{"formula": "bare monoclinic HfO2(001)", "case": "O atom (in C2H5O; bonded to C, and to 2 Hf of the surface) of reacted EtOH (split into C2H5O (on Hf) and H (on O)), coverage 0.95 per nm²", "xc": "r²SCAN+rVV10", "remark": "the surface is metastable, as it has a lower form; other products may be lower", "O–C bond length [Å]": 1.44, "d_min(O_ads–Hf_surf) [Å]": 2.06, "longest adsorbate–surface O–Hf bond [Å]": 2.20, "z coordinate relative to the highest non-hydrogen atom of the slab without adsorbate [Å]": 0.1}
{"formula": "H-terminated Si(100)-(2×1) (one H per dimer atom)", "case": "O atom (in C8H11O2Si; bonded to C and Si; one of 2 alike) of the adsorbed product of the step Si-H* + SiPh(OMe)3 → Si-SiPh(OMe)2* + MeOH, at a coverage of 0.85/nm²", "xc": "r²SCAN+rVV10", "remark": "the product may have lower forms", "O–C bond length [Å]": 1.42, "O–Si bond length [Å]": 1.64, "z coordinate relative to the highest non-hydrogen atom of the slab without adsorbate [Å]": 2.1}
{"formula": "clean α-Al2O3(0001) surface", "case": "O atom (bonded to C, and to Al of the surface; accepting an H bond from O) of intact adsorbed acetylacetone (enol), at a coverage of 0.73/nm²", "xc": "r²SCAN+rVV10", "remark": "at best metastable, as a reacted form is lower", "O–C bond length [Å]": 1.27, "distance from adsorbate O to the bonded surface Al atom [Å]": 1.92, "r(H···A) as hydrogen-bond acceptor from O–H [Å]": 1.96, "z coordinate relative to the highest non-hydrogen atom of the slab without adsorbate [Å]": 2.1}
{"formula": "α-cristobalite SiO2(101) with 4.9 single silanols per nm²", "case": "O atom (in C4H10AlO4; bonded to C and O; accepting an H bond from O) of the adsorbed product of the step O-AlMe(OiPr)* + O3 → O-Al(OiPr)(OOOMe)* (earlier: AlMe2(OiPr) monomer binds at O-H and loses Me as CH4), coverage 0.61 per nm²", "xc": "r²SCAN+rVV10", "remark": "the product may have lower forms", "O–C bond length [Å]": 1.42, "internuclear distance of the oxygen-oxygen bond [Å]": 1.50, "r(H···A) as hydrogen-bond acceptor from O–H [Å]": 1.56, "z coordinate relative to the highest non-hydrogen atom of the slab without adsorbate [Å]": 1.6}